First-principles data

Calculations on a surface Pd atom (bonded to 2 H and 9 Pd; 0.1 Å above the adsorbate-free surface's top heavy atom) beside reacted AsH3 (split into As (on Pd) and 3 × H (on Pd)) on pristine palladium (111) substrate (surface coverage 0.95 nm⁻²) with PBEsol ΔSCF on r²SCAN+rVV10 geometries (remark: its lab check passed, but had no case like this; other products may be lower) yield a core-level Pd 3d5/2 binding energy (from the Fermi level, calibrated to one measured line) of 335.20 eV and a core-level Pd 3d5/2 binding-energy shift (relative to the substrate's own line) of 0.11 eV.